* amorphous In-Ga-Zn oxide (In:Ga:Zn = 2:1:3), H atom (neighbours Zn at 1.61 Å (which has 4 O), Zn at 1.96 Å (4 O), In at 2.43 Å (3 O); nearest O at 2.45 and 2.70 Å) at an O vacancy holding one H (charge -1; as H on metal; the missing O was bonded to 2 In, 1 Ga and 1 Zn; nearest metals In at 1.8 Å, In at 2.2 Å, Ga at 2.4 Å, Zn at 2.8 Å and Zn at 3.4 Å): r2SCAN meta-GGA (remark: such values missed their lab check, which had only other elements; a learned potential made the glass; it may ionize in a larger cell; metals trap two of the electrons, and in HSE06 such forms are almost never as stable as charge +1; includes a lasting rearrangement of the glass) quadrupolar coupling C_Q(²H) 0.051 MHz, EFG asymmetry parameter η 0.32
* amorphous form of Ga2O3, H atom (neighbours Ga at 1.56 Å (which has 4 O); nearest O at 2.52 and 2.63 Å) at an O vacancy with one H 3.0 Å away (charge -1; as H on metal; the missing O was bonded to 3 Ga; the metals nearest to the vacant site are Ga at 1.0 Å, Ga at 1.8 Å, Ga at 2.5 Å, Ga at 3.0 Å and Ga at 3.2 Å): HSE06 on r2SCAN geometries (remark: such values missed their lab check, which had only other elements; a learned potential made the glass; metals trap two of the electrons; includes a lasting rearrangement of the glass) quadrupolar coupling C_Q(²H) 0.073 MHz, EFG asymmetry parameter η 0.09